PBE+D3(BJ) gives W2MoTaS8 (space group P-6m2) a cell volume per atom of 17.7 A^3/atom.